{"formula": "Ca3Sn2S7", "sg": "P63", "xc": "HSE06", "calculated direct band gap [eV]": 2.51, "calculated band gap with SOC [eV]": 2.50, "calculated SOC-corrected minimum direct gap [eV]": 2.52}
{"formula": "Mg1 O6 Ru2", "sg": "P3̄1m, no. 162", "xc": "HSE06", "calculated direct band gap [eV]": 2.00}